CH3F adsorbed on TiN(100) exposing both N and Ti atoms
functional: detailed balance with unit sticking on r²SCAN+rVV10//rev-vdW-DF2
remark: the same calculation in rev-vdW-DF2 missed its lab check on binding energies
log10 k_des (s⁻¹) at 200 °C: 10.3
log10 k_des (s⁻¹) at 300 °C: 11.0
log10 k_des (s⁻¹) at 400 °C: 11.5

baddeleyite-type HfO2, (V_O–F_O) defect complex, charge -1, on the O site with 4 Hf at 2.14 to 2.25 Å and the O site with 3 Hf at 2.04 to 2.14 Å, atom: O with 3 Hf at 2.04 to 2.13 Å, 3.5 Å from the defect
functional: HSE06 ΔSCF on r²SCAN geometries
remark: such values missed their lab check
O 1s core-level shift relative to the same site in the perfect crystal: -0.56 eV
O 1s binding energy minus its site-averaged value in the defect-free lattice: -0.82 eV

BeO (wurtzite), Mg content 41.7% of cation sites, zero stress, one Be28Mg20O48 special quasirandom structure (SQS)
functional: DFT (r2SCAN)
remark: not checked against measurements
a-axis length: 2.974 angstrom
c-axis lattice parameter: 4.588 angstrom

Ru(0001)-p(2×2)-O (θ = 1/4, hcp sites), O atom (bonded to C and Hf; one of 2 alike) of intact adsorbed Hf(OMe)4, θ = 0.99 nm⁻²
functional: PBEsol ΔSCF on r²SCAN+rVV10 geometries
remark: not checked against measurements
core-level O 1s binding-energy shift (relative to O bonded to C and Hf in gaseous Hf(OMe)4, after adding the adsorbate-free surface's work function): -0.54 eV